Computed values

O_i point defect near the interface of a-SiO2 on a-InGaZnO4, a-InGaZnO4, 4.7 Å from interface 1, neighbours 1 Ga + 1 In + 1 O at q = +2, 2 Ga + 2 In at q = -2 by HISS (remark: one site in one model; a metastable level in HSE06; the defect moves or rebonds away from this site; its depth differs with its charge; the same calculation in HSE06 missed its lab check) -> transition level above valence band of amorphous InGaZnO4 (+1/0) 1.20 eV